formula, case, method, result
layered hexagonal (held flat) Al0.67Sc0.33N with Zn on 4.17% of the cation sites and Hf on 4.17% of the cation sites, "stress-free, one quasi-random Al28Sc16Hf2Zn2N48 cell", r2SCAN+rVV10, effective coordination number of Al 4.5; mean bond length of Al 1.977 Å; effective coordination number of Sc 4.8; mean bond length of Sc 2.115 Å; effective coordination number of Hf 4.9; mean bond length of Hf 2.090 Å
rocksalt Al₀.₆₇Sc₀.₃₃N co-doped with 4.17% Hf on the cation sublattice and 4.17% C on the anion sublattice, "stress-free, one quasi-random Al30Sc16Hf2C2N46 cell", r2SCAN+rVV10, effective coordination number of Al 5.8; mean bond length of Al 2.081 Å; effective coordination number of Sc 5.9; mean bond length of Sc 2.172 Å; effective coordination number of Hf 5.9; mean bond length of Hf 2.159 Å
ZB AlN containing 8.33% beryllium and 8.33% zirconium (cation basis), "stress-free, one quasi-random Al40Be4Zr4N48 cell", r2SCAN+rVV10, effective coordination number of Al 4.0; mean bond length of Al 1.893 Å; effective coordination number of Zr 4.0; mean bond length of Zr 2.044 Å; effective coordination number of Be 3.9; mean bond length of Be 1.836 Å
ZB AlN containing 4.17% indium and 4.17% lanthanum (cation basis), "stress-free, one quasi-random Al44In2La2N48 cell", r2SCAN+rVV10, effective coordination number of Al 4.0; mean bond length of Al 1.900 Å; effective coordination number of La 4.0; mean bond length of La 2.303 Å; effective coordination number of In 4.0; mean bond length of In 2.117 Å